{"compound": "ScYN2", "space_group": "P4/mmm", "system": "[001], [110] shear strain component = +5.4%", "method": "DFT (PBE)", "lowest optical-branch frequency at the BZ center (negative for an imaginary mode) [cm-1]": -169.9}
{"compound": "AgPt", "space_group": "P-6m2", "method": "DFT (LDA)", "calculated band gap Eg [eV]": 0.00}
{"compound": "V2Ca2O5", "space_group": "Pbam", "system": "+1.2% [100] uniaxial strain", "method": "DFT (PBE)", "remark": "not the ground state", "DOS near EF (about ±0.4 eV) [states/eV per atom]": 0.519, "spin polarization around the Fermi energy [%]": 61.07, "maximum site-projected spin moment [Bohr magnetons]": 1.564, "E_strained − E_unstrained [meV per atom]": 0.562, "uniaxial stress σ (positive in tension) [GPa]": 1.311}
{"compound": "Co7Cu", "space_group": "P4/mmm", "method": "PET-OMat-S (machine-learned potential)", "lowest optical-branch frequency at the BZ center (negative for an imaginary mode) [cm-1]": 147.4}
{"compound": "Ga2YLaO6", "space_group": "P4/mmm", "method": "DFT (PBEsol)", "remark": "doubtful", "direction-averaged hole mass mh (harmonic mean) [m_e]": 0.892}
{"compound": "Rh2MnGe", "space_group": "Fm-3m", "system": "lattice parameters set to MnCo2Ge values", "method": "DFT (PBEsol)", "DOS near EF (about ±0.2 eV) [states/eV per atom]": 0.546, "average vF [10⁵ m/s]": 3.570, "spin polarization around the Fermi energy [%]": -24.27, "maximum site-projected spin moment [Bohr magnetons]": 3.275}
{"compound": "TiSiC2", "space_group": "P3m1", "method": "DFT (PBE)", "cell length a [Å]": 3.201, "c-axis length [Å]": 10.65, "mass per unit volume [g/cc]": 3.513, "nearest-neighbor distance averaged over all atoms [Å]": 1.947, "distance from silicon to the closest atom in its first coordination shell [Å]": 1.899, "distance from silicon to the furthest atom in its first coordination sphere [Å]": 1.943}
{"compound": "InGaAlAs3", "space_group": "P3m1", "method": "DFT (r2SCAN)", "ΔEf [eV per atom]": -0.47}
{"compound": "SnGe2O6", "space_group": "C2", "system": "biaxially strained by +1% in the (010) plane", "method": "DFT (PBEsol)", "remark": "doubtful", "distance from oxygen to the closest atom in its first coordination shell [Å]": 1.762}
{"compound": "SnLuPBr", "space_group": "R3m", "system": "under uniaxial strain of +1.5% in the [0001] direction, other dimensions fixed", "method": "DFT (r2SCAN)", "DOS near EF (about ±0.2 eV) [states/eV per atom]": 0.522, "average vF [10⁵ m/s]": 2.544}
{"compound": "sodium metaniobate (NaNbO3)", "space_group": "R3m", "system": "biaxially strained by +0.75% in the (0001) plane", "method": "DFT (PBE)", "remark": "doubtful", "nearest-neighbor distance averaged over all atoms [Å]": 2.027, "distance from oxygen to the closest atom in its first coordination shell [Å]": 1.893}
{"compound": "sinoite (disilicon dinitride oxide)", "system": "biaxially strained by -2.4% in the (001) plane", "method": "DFT (LDA)", "remark": "doubtful", "direction-averaged hole mass mh (harmonic mean) [m_e]": 4.306}